{"formula": "CuAu-ordered GaAlAs2", "sg": "P-4m2", "case": "Sb on As's site, an ordered alloy, with the pure elements as reservoirs", "xc": "rev-vdW-DF2 with HSE06 band edges", "remark": "not checked against measurements", "defect formation energy E^f for a mid-gap Fermi level [eV]": 0.89, "favored charge state for the Fermi level at the gap center [e]": 0.00}